Relaxed structures from a DFT study of SiHCl2 adsorbed on Si-terminated tetragonal MoSi2(112) precovered with 14.5 F per nm²

They can include metastable forms and reference structures, such as a clean host or a free molecule. Learned potentials proposed many of the starting structures, and made any amorphous part.

A slab (Cl2F18HMo24Si61), relaxed in rev-vdW-DF2 with the first 48 atoms held:
106
Lattice="12.8556 0 0 -3.222 9.6417 0 0 0 25" pbc="T T F"
Si 3.178 3.18 6
Si 9.606 3.18 6
Si -0.039 6.394 6
Si 6.389 6.394 6
Si 3.172 9.608 6
Si 9.6 9.608 6
Si 5.609 2.397 6.673
Si 12.036 2.397 6.673
Si 2.392 5.611 6.673
Si 8.82 5.611 6.673
Si -0.825 8.825 6.673
Si 5.603 8.825 6.673
Mo 1.581 1.583 7.321
Mo 8.009 1.583 7.321
Mo 4.793 4.797 7.321
Mo 11.22 4.797 7.321
Mo 1.576 8.011 7.321
Mo 8.004 8.011 7.321
Si 3.982 0.769 7.968
Si 10.41 0.769 7.968
Si 0.765 3.983 7.968
Si 7.193 3.983 7.968
Si 3.977 7.197 7.968
Si 10.404 7.197 7.968
Si 3.196 3.199 8.641
Si 9.624 3.199 8.641
Si -0.02 6.413 8.641
Si 6.407 6.413 8.641
Si 3.191 9.627 8.641
Si 9.619 9.627 8.641
Mo 5.597 2.385 9.289
Mo 12.024 2.385 9.289
Mo 2.38 5.599 9.289
Mo 8.808 5.599 9.289
Mo -0.836 8.813 9.289
Mo 5.591 8.813 9.289
Si 1.57 1.571 9.937
Si 7.997 1.571 9.937
Si 4.781 4.785 9.937
Si 11.209 4.785 9.937
Si 1.564 7.999 9.937
Si 7.992 7.999 9.937
Si 4 0.787 10.609
Si 10.428 0.787 10.609
Si 0.784 4.001 10.609
Si 7.212 4.001 10.609
Si 3.995 7.215 10.609
Si 10.423 7.215 10.609
Mo 3.196 3.196 11.24
Mo 9.608 3.171 11.199
Mo 6.378 6.394 11.217
Mo 3.178 9.596 11.212
Mo 9.597 9.616 11.232
Mo -0.027 6.42 11.294
Si 5.565 2.374 11.882
Si 5.59 8.721 11.936
Si 11.98 2.383 12.021
Si 8.743 5.538 12.046
Si 2.422 5.573 11.958
Si -0.893 8.83 12.032
Si 8 1.557 12.396
Si 8.001 8.029 12.445
Si 1.597 1.625 12.474
Si 11.179 4.806 12.476
Si 1.648 8.062 12.527
Si 4.891 4.854 12.645
Mo 4.047 0.832 13.156
Mo 10.379 0.821 13.215
Mo 7.229 3.839 13.17
Mo 0.832 4.069 13.157
Mo 10.372 7.266 13.239
Mo 3.963 7.206 13.264
Si -0.304 6.21 13.848
Si 2.884 2.869 14.066
Si 2.846 9.35 14.281
Si 5.315 9.18 14.415
Si 5.638 2.439 14.468
Si 8.738 2.425 14.507
Si 8.739 9.056 14.465
Si 2.337 5.651 14.631
F 0.013 2.97 14.967
F 9.232 6.141 15.027
F -0.079 9.529 15.027
Si 11.355 2.248 15.053
Si 7.868 5.171 15.124
F 0.595 7.029 15.056
Si -1.508 8.669 15.08
F 0.8 0.436 15.315
F 10.585 3.707 15.301
Si 4.908 6.408 15.419
F 6.714 6.542 15.502
F 2.694 2.681 15.675
F 4.925 4.827 15.793
F 2.518 9.103 15.849
F 8.465 8.535 15.962
F 5.594 9.096 16.002
F 8.507 2.115 16.071
F 5.598 2.282 16.066
F 11.436 1.687 16.542
F -1.477 8.07 16.55
F 7.976 4.738 16.65
H 0.519 4.598 16.949
F 4.546 6.99 16.854
Si 1.821 5.318 17.043
Cl 1.478 7.109 17.967
Cl 3.11 4.248 18.206

A slab (Cl2F18HMo24Si61), relaxed in rev-vdW-DF2 with the first 48 atoms held:
106
Lattice="12.8556 0 0 -3.222 9.6417 0 0 0 25" pbc="T T F"
Si 3.178 3.18 6
Si 9.606 3.18 6
Si -0.039 6.394 6
Si 6.389 6.394 6
Si 3.172 9.608 6
Si 9.6 9.608 6
Si 5.609 2.397 6.673
Si 12.036 2.397 6.673
Si 2.392 5.611 6.673
Si 8.82 5.611 6.673
Si -0.825 8.825 6.673
Si 5.603 8.825 6.673
Mo 1.581 1.583 7.321
Mo 8.009 1.583 7.321
Mo 4.793 4.797 7.321
Mo 11.22 4.797 7.321
Mo 1.576 8.011 7.321
Mo 8.004 8.011 7.321
Si 3.982 0.769 7.968
Si 10.41 0.769 7.968
Si 0.765 3.983 7.968
Si 7.193 3.983 7.968
Si 3.977 7.197 7.968
Si 10.404 7.197 7.968
Si 3.196 3.199 8.641
Si 9.624 3.199 8.641
Si -0.02 6.413 8.641
Si 6.407 6.413 8.641
Si 3.191 9.627 8.641
Si 9.619 9.627 8.641
Mo 5.597 2.385 9.289
Mo 12.024 2.385 9.289
Mo 2.38 5.599 9.289
Mo 8.808 5.599 9.289
Mo -0.836 8.813 9.289
Mo 5.591 8.813 9.289
Si 1.57 1.571 9.937
Si 7.997 1.571 9.937
Si 4.781 4.785 9.937
Si 11.209 4.785 9.937
Si 1.564 7.999 9.937
Si 7.992 7.999 9.937
Si 4 0.787 10.609
Si 10.428 0.787 10.609
Si 0.784 4.001 10.609
Si 7.212 4.001 10.609
Si 3.995 7.215 10.609
Si 10.423 7.215 10.609
Mo 3.18 3.18 11.213
Mo 9.601 3.163 11.235
Mo -0.033 6.405 11.224
Mo 3.172 9.614 11.199
Mo 9.599 9.613 11.244
Mo 6.414 6.4 11.278
Si 5.57 2.392 11.849
Si 8.846 5.531 12.011
Si 2.322 5.616 11.952
Si -0.871 8.813 12.023
Si 5.584 8.772 11.968
Si 11.981 2.35 12.066
Si 7.987 1.525 12.477
Si 1.637 1.649 12.508
Si -1.572 4.833 12.496
Si 1.578 8.042 12.52
Si 8.052 8.015 12.458
Si 4.621 4.646 12.748
Mo 4.046 0.826 13.124
Mo 0.81 4.035 13.149
Mo 7.179 3.977 13.198
Mo -2.394 7.241 13.241
Mo 3.972 7.203 13.171
Mo 10.399 0.779 13.274
Si 3.077 9.551 13.707
Si 6.12 6.203 13.758
Si 3.016 2.973 14.164
Si -0.3 6.015 14.329
Si 9.033 9.099 14.349
Si 8.798 2.518 14.446
Si 5.573 2.509 14.477
Si 2.665 5.388 14.554
F -0.021 2.981 15.012
F 9.535 6.049 15.041
F 0.765 7.176 14.958
Si -1.318 8.624 15.038
F 0.052 9.576 15.018
F 0.901 0.44 15.129
Si 11.393 2.166 15.095
Si 8.12 5.187 15.088
F 6.035 9.24 15.117
F 7.182 6.73 15.157
F 10.426 3.553 15.302
Si 4.694 8.259 15.366
F 2.648 2.526 15.7
F -0.825 5.501 15.771
F 8.452 2.043 15.945
F 8.646 8.649 15.855
F 5.594 2.247 16.059
F 3.698 9.259 16.182
F 11.447 1.651 16.596
F 8.029 4.83 16.628
F 5.187 7.36 16.595
F -1.351 8.214 16.569
Si 2.692 5.392 16.971
H 2.586 6.812 17.4
Cl 4.475 4.599 17.607
Cl 1.16 4.354 17.844

A slab (Cl2F18HMo24Si61), relaxed in rev-vdW-DF2 with the first 48 atoms held:
106
Lattice="12.8556 0 0 -3.222 9.6417 0 0 0 25" pbc="T T F"
Si 3.178 3.18 6
Si 9.606 3.18 6
Si -0.039 6.394 6
Si 6.389 6.394 6
Si 3.172 9.608 6
Si 9.6 9.608 6
Si 5.609 2.397 6.673
Si 12.036 2.397 6.673
Si 2.392 5.611 6.673
Si 8.82 5.611 6.673
Si -0.825 8.825 6.673
Si 5.603 8.825 6.673
Mo 1.581 1.583 7.321
Mo 8.009 1.583 7.321
Mo 4.793 4.797 7.321
Mo 11.22 4.797 7.321
Mo 1.576 8.011 7.321
Mo 8.004 8.011 7.321
Si 3.982 0.769 7.968
Si 10.41 0.769 7.968
Si 0.765 3.983 7.968
Si 7.193 3.983 7.968
Si 3.977 7.197 7.968
Si 10.404 7.197 7.968
Si 3.196 3.199 8.641
Si 9.624 3.199 8.641
Si -0.02 6.413 8.641
Si 6.407 6.413 8.641
Si 3.191 9.627 8.641
Si 9.619 9.627 8.641
Mo 5.597 2.385 9.289
Mo 12.024 2.385 9.289
Mo 2.38 5.599 9.289
Mo 8.808 5.599 9.289
Mo -0.836 8.813 9.289
Mo 5.591 8.813 9.289
Si 1.57 1.571 9.937
Si 7.997 1.571 9.937
Si 4.781 4.785 9.937
Si 11.209 4.785 9.937
Si 1.564 7.999 9.937
Si 7.992 7.999 9.937
Si 4 0.787 10.609
Si 10.428 0.787 10.609
Si 0.784 4.001 10.609
Si 7.212 4.001 10.609
Si 3.995 7.215 10.609
Si 10.423 7.215 10.609
Mo 9.625 3.185 11.183
Mo 6.378 6.421 11.247
Mo 3.186 9.6 11.197
Mo 9.598 9.61 11.207
Mo 3.195 3.202 11.251
Mo -0.009 6.418 11.262
Si 2.386 5.609 11.912
Si 5.569 2.321 12.027
Si 12.017 2.383 11.992
Si 8.767 5.569 12.015
Si -0.862 8.793 11.956
Si 5.539 8.753 12.033
Si 8.035 1.615 12.377
Si 11.212 4.788 12.459
Si 1.651 8.072 12.487
Si 8.012 8.097 12.504
Si 1.592 1.6 12.554
Si 4.872 4.907 12.628
Mo 3.887 0.757 13.102
Mo 10.399 0.876 13.192
Mo 7.266 3.898 13.168
Mo 0.838 4.044 13.159
Mo 10.42 7.224 13.156
Mo 3.921 7.221 13.417
Si -0.299 6.171 13.834
Si 3.107 2.917 14.237
Si 9.051 9.217 14.366
Si -1.341 9.319 14.448
Si 8.79 2.487 14.483
Si 2.559 5.365 14.457
Si 5.469 9.23 14.579
Si 5.477 3.282 14.712
F 4.97 0.156 14.925
F 7.388 0.546 14.982
Si 11.416 2.288 15.02
F 0.128 2.901 14.964
Si 8.04 5.22 15.05
F 9.376 6.222 14.963
F 10.758 3.81 15.191
Si 2.464 8.295 15.198
F 6.873 6.612 15.385
Si 5.094 6.501 15.482
F 1.009 7.522 15.456
F 2.636 2.517 15.763
F 5.203 4.842 15.907
F 8.791 8.684 15.875
F 8.739 2.348 16.087
F 5.63 2.435 16.065
F 2.437 5.322 16.079
F 6.029 8.953 16.067
F 11.406 1.76 16.518
F 8.122 4.864 16.599
F 2.889 8.527 16.714
Si -1.023 9.206 16.859
F 4.883 6.906 16.996
H 0.386 9.504 17.209
Cl -1.445 7.238 17.333
Cl 1.011 0.79 17.97

A slab (Cl2F18HMo24Si61), relaxed in rev-vdW-DF2 with the first 48 atoms held:
106
Lattice="12.8556 0 0 -3.222 9.6417 0 0 0 25" pbc="T T F"
Si 3.178 3.18 6
Si 9.606 3.18 6
Si -0.039 6.394 6
Si 6.389 6.394 6
Si 3.172 9.608 6
Si 9.6 9.608 6
Si 5.609 2.397 6.673
Si 12.036 2.397 6.673
Si 2.392 5.611 6.673
Si 8.82 5.611 6.673
Si -0.825 8.825 6.673
Si 5.603 8.825 6.673
Mo 1.581 1.583 7.321
Mo 8.009 1.583 7.321
Mo 4.793 4.797 7.321
Mo 11.22 4.797 7.321
Mo 1.576 8.011 7.321
Mo 8.004 8.011 7.321
Si 3.982 0.769 7.968
Si 10.41 0.769 7.968
Si 0.765 3.983 7.968
Si 7.193 3.983 7.968
Si 3.977 7.197 7.968
Si 10.404 7.197 7.968
Si 3.196 3.199 8.641
Si 9.624 3.199 8.641
Si -0.02 6.413 8.641
Si 6.407 6.413 8.641
Si 3.191 9.627 8.641
Si 9.619 9.627 8.641
Mo 5.597 2.385 9.289
Mo 12.024 2.385 9.289
Mo 2.38 5.599 9.289
Mo 8.808 5.599 9.289
Mo -0.836 8.813 9.289
Mo 5.591 8.813 9.289
Si 1.57 1.571 9.937
Si 7.997 1.571 9.937
Si 4.781 4.785 9.937
Si 11.209 4.785 9.937
Si 1.564 7.999 9.937
Si 7.992 7.999 9.937
Si 4 0.787 10.609
Si 10.428 0.787 10.609
Si 0.784 4.001 10.609
Si 7.212 4.001 10.609
Si 3.995 7.215 10.609
Si 10.423 7.215 10.609
Mo 9.594 3.175 11.226
Mo -0.036 6.407 11.225
Mo 6.392 6.385 11.217
Mo 3.185 9.61 11.199
Mo 9.589 9.608 11.229
Mo 3.201 3.195 11.268
Si 2.347 5.615 11.929
Si 5.589 8.745 11.921
Si 5.574 2.352 11.966
Si 11.973 2.373 12.047
Si -0.872 8.796 12.04
Si 8.763 5.528 12.069
Si 7.994 1.57 12.435
Si 8.021 8.002 12.428
Si 1.581 1.596 12.477
Si -1.611 4.846 12.473
Si 4.836 4.804 12.474
Si 1.653 8.079 12.496
Mo 4.034 0.802 13.13
Mo 4.012 7.179 13.149
Mo 10.37 0.776 13.24
Mo 0.825 4.059 13.161
Mo 10.413 7.266 13.249
Mo 7.172 3.925 13.267
Si 2.988 2.958 13.895
Si -0.453 5.98 14.304
Si 2.914 9.304 14.265
Si 8.783 9.011 14.427
Si 8.799 2.452 14.54
Si 5.566 5.823 14.548
Si 5.372 9.014 14.477
Si 5.816 2.137 14.649
Si 2.291 5.822 14.565
F 0.835 7.061 14.884
F -0.025 2.963 14.995
F 9.542 6.119 15.001
F 0.011 9.466 14.967
Si 11.396 2.118 15.067
Si 8.124 5.244 15.089
Si -1.469 8.71 15.075
F 7.16 6.697 15.248
F 0.958 0.53 15.28
F 3.618 3.517 15.314
F 10.422 3.517 15.264
F -0.83 5.492 15.795
F 2.493 8.859 15.785
F 8.627 8.608 15.98
F 8.507 2.061 16.088
F 5.192 5.47 16.067
F 5.511 8.8 16.068
F 2.396 5.639 16.151
F 11.459 1.641 16.58
F 8.241 4.843 16.619
F -1.406 8.15 16.558
Si 5.684 1.813 17.091
H 6.637 0.764 17.515
Cl 3.762 1.239 17.563
Cl 6.064 3.495 18.183

A slab (F18Mo24Si60), relaxed in rev-vdW-DF2 with the first 48 atoms held:
102
Lattice="12.8556 0 0 -3.222 9.6417 0 0 0 25" pbc="T T F"
Si 3.178 3.18 6
Si 9.606 3.18 6
Si -0.039 6.394 6
Si 6.389 6.394 6
Si 3.172 9.608 6
Si 9.6 9.608 6
Si 5.609 2.397 6.673
Si 12.036 2.397 6.673
Si 2.392 5.611 6.673
Si 8.82 5.611 6.673
Si -0.825 8.825 6.673
Si 5.603 8.825 6.673
Mo 1.581 1.583 7.321
Mo 8.009 1.583 7.321
Mo 4.793 4.797 7.321
Mo 11.22 4.797 7.321
Mo 1.576 8.011 7.321
Mo 8.004 8.011 7.321
Si 3.982 0.769 7.968
Si 10.41 0.769 7.968
Si 0.765 3.983 7.968
Si 7.193 3.983 7.968
Si 3.977 7.197 7.968
Si 10.404 7.197 7.968
Si 3.196 3.199 8.641
Si 9.624 3.199 8.641
Si -0.02 6.413 8.641
Si 6.407 6.413 8.641
Si 3.191 9.627 8.641
Si 9.619 9.627 8.641
Mo 5.597 2.385 9.289
Mo 12.024 2.385 9.289
Mo 2.38 5.599 9.289
Mo 8.808 5.599 9.289
Mo -0.836 8.813 9.289
Mo 5.591 8.813 9.289
Si 1.57 1.571 9.937
Si 7.997 1.571 9.937
Si 4.781 4.785 9.937
Si 11.209 4.785 9.937
Si 1.564 7.999 9.937
Si 7.992 7.999 9.937
Si 4 0.787 10.609
Si 10.428 0.787 10.609
Si 0.784 4.001 10.609
Si 7.212 4.001 10.609
Si 3.995 7.215 10.609
Si 10.423 7.215 10.609
Mo 3.187 3.181 11.229
Mo 9.595 3.178 11.214
Mo -0.038 6.405 11.22
Mo 3.179 9.609 11.225
Mo 9.61 9.607 11.237
Mo 6.393 6.391 11.303
Si 2.289 5.658 11.845
Si 5.58 2.363 11.867
Si 11.972 2.355 12.022
Si 8.845 5.527 12.028
Si -0.865 8.799 12.034
Si 5.593 8.774 12.01
Si 8.013 1.525 12.455
Si 1.642 1.632 12.515
Si -1.584 4.845 12.503
Si 8.036 8.03 12.486
Si 4.762 4.669 12.587
Si 1.587 8.065 12.555
Mo 4.053 0.816 13.146
Mo 10.433 0.819 13.219
Mo 0.784 4.016 13.152
Mo 7.187 3.962 13.219
Mo 3.966 7.189 13.187
Mo -2.409 7.241 13.253
Si 6.12 6.219 13.828
Si 3.194 9.564 13.781
Si 2.747 5.25 14.148
Si 2.987 2.872 14.217
Si -0.324 5.999 14.353
Si 8.95 9.09 14.399
Si 8.711 2.357 14.511
Si 5.617 2.459 14.505
F 0.778 7.145 14.868
F -0.047 2.976 14.984
F 0.042 9.547 15.029
Si 11.349 2.174 15.11
Si 8.133 5.144 15.124
F 9.511 6.06 15.071
Si -1.356 8.629 15.062
F 0.891 0.428 15.187
F 7.11 6.675 15.268
F 10.42 3.54 15.398
Si 4.143 7.604 15.706
F 2.61 2.6 15.777
F -0.755 5.477 15.819
F 8.596 8.627 15.904
F 8.395 1.914 16.024
F 5.53 2.363 16.107
F 5.336 8.601 16.114
F 2.847 8.209 16.439
F 4.447 6.254 16.543
F 11.474 1.611 16.59
F -1.359 8.178 16.581
F 8.061 4.76 16.657
